According to PBE, a sheet of BiSbS₃ (remark: doubtful) has a hole effective mass (harmonic mean over directions) of 0.694 m_e.
At the optB86b-vdW level, monoclinic Sc₃BN₄ (Pm, No. 6) shows a hole effective mass (harmonic mean over directions) of 0.944 m_e.
At the LDA level, rhombohedral ordered Cd₀.₂₅Zn₀.₇₅S₀.₂₅Se₀.₇₅ (R3m, No. 160) shows a hole effective mass (harmonic mean over directions) of 0.240 m_e, a VRH shear modulus G of 26.51 GPa, an E_VRH of 70.68 GPa, an elastic stiffness constant C11 of 112.1 GPa and an elastic stiffness constant C12 of 51.02 GPa.
According to WC, orthorhombic ordered Ge₀.₂₅Si₀.₇₅O₂ (Cmmm, No. 65) has a hole effective mass (harmonic mean over directions) of 1.323 m_e.
At the GFN1-xTB (tight binding) level, W2S3Se (P3m1) shows a hole effective mass (harmonic mean over directions) of 0.714 m_e.
At the LAK level, orthorhombic ordered Hf₀.₅Ti₀.₅O₂ (Pnc2, No. 30) (+2.4% biaxial strain in the (001) plane) shows a hole effective mass (harmonic mean over directions) of 1.504 m_e.
At the PBE level, Al5P2As2Sb (I-4m2) (on the lattice of Ga5P2As2Sb) (remark: doubtful) shows a hole effective mass (harmonic mean over directions) of 0.418 m_e.
According to LDA, TiSiO4 (Cmmm) has a hole effective mass (harmonic mean over directions) of 1.727 m_e, a VRH shear modulus G of 154.7 GPa and an E_VRH of 391.0 GPa.